compound  symmetry  system  method  result
Zr5Te4  I4/m  (101) surface, 7.2 Å film  r²SCAN  D(E) averaged from about 0.2 eV below to about 0.2 eV above E_F 0.839 states/eV per atom
Ca₂LaAg₂Ge₂  R3̄m  (112̄0) face, 9.1 Å film  PET-OMat-S (machine-learned potential)  specific surface energy 0.76 J/m^2
Y₂HfP₃  P3̄m1  Er_Y, 1 in 8  r²SCAN  substitutional energy 0.41 eV
CsAsH  C2/m  (010) face, 14.1 Å film  r²SCAN  calculated E_g 0.55 eV
MgCd2Sc3Ta3  Fmm2  -  PBEsol  atomic volume 19.7 Å³ per atom
Cu₂SnTe₃  Cm  Au_Cu, 1 in 10  MS1  D(E) averaged from about 0.4 eV below to about 0.4 eV above E_F 0.200 states/eV per atom
Mn₃Ga₄  R3̄m  (0001) face, 6.5 Å film  HISS  net magnetization 1.64 μB per atom
ScPd₂AgGa₂  P3̄m1  (101̄0) face, 7.6 Å film  LDA  calculated E_g 0.00 eV